## a 3-atom Bi cluster on bare MgO(100), lowest flat-lying form
r2SCAN+rVV10 results
remark: the flat form isn't level
minimum Bi–Bi distance within the cluster: 2.90 Å
distance to the nearest surface O atom: 2.45 Å
Σq_Bader over the cluster atoms: -0.13 e
net spin magnetization of the cluster by Hirshfeld partitioning: 0.9 μB
cluster–support adhesion energy, E_adh (gas-phase cluster fixed in the adsorbed geometry as reference, positive for binding): 1.13 eV

## a 5-layer stack of WSe2 in AbA CaC AcA BaB AbA stacking, sites lettered from the bottom, anions in capitals
optB86b-vdW results
remark: not checked against measurements; sensitive to the choice of valence shells
E_b per interface: 25.13 meV Å⁻²

## an intermediate of the gas-phase ligand exchange Ni(acac)2 + SiCl4 → Ni(acac)Cl + SiCl3OC(CH3)(CHC(CH3)(O)), triplet, with both the old and the new bonds; acac: acetylacetonate
PW6B95-D3(BJ)//ωB97X-D3(BJ) results
remark: not checked against measurements; a ground state's spin is unsure
H(298 K) − ΣH(free reactants, 298 K): -40.0 kJ/mol

## monoclinic ZrO2 (P21/c, no. 14), Ge(Zr)-La(Zr) complex, charge 0, spin 1/2, about C1 symmetry, nucleus: Zr with 7 O at 2.02 to 2.37 Å, 2.13 Å from the atom with the most spin
HSE06 hybrid DFT results
remark: a lower, rearranged state exists
e²qQ/h (⁹¹Zr): -42.1 MHz
η_EFG: 0.59
atomic spin population (Voronoi partitioning): -0.018 electrons
atomic s spin population ρ_s (PAW sphere): -0.003 electrons
site-projected net spin of p character (PAW sphere): -0.001 electrons
d-orbital spin population in the atom's PAW sphere: -0.013 electrons

## zinc-blende GaAs, N(As)-Se(As) complex, charge 0, spin 1/2, about Cs symmetry, nucleus: As with 4 Ga at 2.44 to 2.50 Å, 2.5 Å from the atom with the most spin, mean of 2 alike
HSE06 hybrid DFT results
remark: this charge is never the stable one; the cell is far too small for this state
quadrupole coupling constant e²qQ/h of ⁷⁵As: 30.7 MHz
η_EFG: 0.37
atomic spin population (Voronoi partitioning): 0.032 electrons
atomic s spin population ρ_s (PAW sphere): 0.007 electrons
site-projected net spin of p character (PAW sphere): 0.009 electrons
d-orbital spin population in the atom's PAW sphere: 0.001 electrons

## the reaction Ni(iPr-dad)2* → Ni(CH3CH(CH3)NCHCHNC(CH3)CH3)(iPr-dad)* + H* on Ni/Si-terminated NiSi(111) precovered with 7.8 Ni per nm², 1.54 nm² cell, iPr-dad: 1,4-diisopropyl-1,4-diazabutadiene
rev-vdW-DF2 results
remark: the barrier may be too high, as the path starts above the reactants' lowest state
breaking C-H bond distance at the TS: 1.54 Å
transition-state imaginary-mode wavenumber with immobile slab atoms, sign dropped: 682 cm^-1
q_Bader(ads) at the TS: -0.76 e
ΔZPE‡ (forward): -0.17 eV

## added Sn atom in a-SiBCN (8% H), E_F halfway between the valence and conduction band edges
HSE06 on r2SCAN geometries results
remark: not checked against measurements; the glass is a bond-switching model; no lower charge was tried; the guest binds to a flaw of the glass in some cells
lowest-energy charge state: 0.00 e

## ordered Hf0.5Zr0.5O2 (Pc, no. 7), Al(Hf)-La(Zr) complex, polar orthorhombic phase, Hf and Zr in alternate (001) planes, charge -1, spin 1/2, about C1 symmetry, nucleus: O with 1 Hf at 2.11 Å, 1 O at 2.11 Å and 2 Zr at 2.14 to 2.18 Å, 2.11 Å from the atom with the most spin
DD-PBE0 on HSE06 geometries results
remark: this charge is never the stable one
Fermi contact hyperfine coupling a_iso of ¹⁷O: -68.9 MHz
uniaxial hyperfine constant b of the oxygen-17 nucleus (A∥ = a + 2b): -75.9 MHz
e²qQ/h for ¹⁷O: -6.45 MHz
atomic spin population (Voronoi partitioning): 0.458 electrons

## hydroxyl-covered wurtzite-type ZnO(0001) bearing 5.6 bridge-bonded OH groups per square nanometer, surface O atom (bonded to H and Zn, and to Ga of the adsorbate; 0.6 Å above the adsorbate-free surface's top heavy atom) beside the adsorbed product of the step O-H* + Ga(NMe2)3 → O-Ga(NMe2)2* + HNMe2, at a coverage of 0.92/nm²
HSE06 ΔSCF on r2SCAN+rVV10 geometries results
remark: its lab check passed, but had no case like this; the slab has an unscreened polarization field; the slab's own field lowers the top's lines by roughly 0.2 eV against the substrate's; the product may have lower forms
O 1s binding energy (referenced to the vacuum level of the adsorbate-free surface, calibrated to one measured line): 534.99 eV
XPS chemical shift of O 1s from the substrate component: 1.88 eV

## reactant complex (RC) of the protolysis MoI4(g) + N2H4(g) → Mo(NH2NH)I3(g) + HI(g), in the S = 1 spin state
ωB97X-D3(BJ) results
entropy difference ΔS vs. free reactants (298 K, 1 bar): -173.2 J/(mol K)
Hirshfeld charge of the first reactant fragment: -0.44 e
spin density summed over the first reactant's atoms: 1.97

## Si-I, C(Si)-C(Si) complex, total spin moment of 0 μB in the 0 charge state and 1 μB in the -1 charge state
HISS + one-dimensional multiphonon theory with HSE06 coupling results
remark: the spin is unsure; may be a broken-symmetry spin state; the pair isn't bound at some charges; from an extrapolated curve; other routes probably dominate; such values missed their lab check badly, and real capture can be far faster
direct NMP hole capture cross section, 300 K, charge state -1: 5e-20 cm²

## O(2×1)/Mo(110) with threefold-hollow adsorption at θ_O = 0.5, Si atom (in SiH3; bonded to 3 H, and to O of the surface) of the adsorbed product of the step SiH3(NiPr2) → SiH3* + NiPr2*, at a coverage of 0.89/nm²
PBEsol ΔSCF on r2SCAN+rVV10 geometries results
remark: its lab check passed, but had no case like this; the product may have lower forms
Si 2p3/2 binding energy (referenced to the Fermi level, calibrated to one measured line): 101.28 eV

## gaseous Fe(C5H4Br)(C5H5) (C5H4Br has SMILES Brc1ccc[cH-]1), from the crystal with space group P21/c, 8 formula units per primitive cell
rev-vdW-DF2 results
molecular dipole moment: 1.89 D
mean Fe–C bond distance: 2.031 Å

## one lead atom on an unsupported 1T-HfSe2 monolayer with two selenium vacancies, one on each side, at the closest possible distance, at the highest point of the minimum-energy path through the sheet
r2SCAN+rVV10 results
remark: the spin state depends on the k-mesh
local magnetic moment on the Pb atom from Hirshfeld partitioning: 0.00 μB
N↑ − N↓: 2 μB

## aminated monoclinic HfO2(001), with 3.8 bridging NH2 and 3.8 bridging OH per nm², then modified (added HF: 0.9 per nm²), recoil ejection of Hf(NH3) from the surface, kick along the outward surface normal applied to Hf(NH3) as a unit, 5 Hf-O and 1 Hf-F surface bonds, Hf 2.72 Å beneath the topmost atom, 1.06 nm² supercell, T = 0 K
r2SCAN+rVV10 on r2SCAN geometries results
remark: not checked against measurements
neutral Hf(NH3) removal energy at frozen geometry: 25.34 eV

## SiO2 on (001) silicon (model 3), Si atom (bonded to 1 N at 1.71 Å and 3 Si at 2.30 to 2.39 Å; bonded to the added N; 0.8 Å into the Si from the interface) at a Si dangling bond (backed by three Si, a centre of the Pb family) with added NH2 (charge 0; 0.1 Å into the amorphous SiO2 from the interface) in a stack
r2SCAN ΔSCF on HSE06 geometries results
remark: atoms' shifts narrowly missed their lab check; one small model of the interface; the frozen core made Si's shifts 12% too large in test molecules
Si 2p BE shift vs. the same atom without the defect: 0.26 eV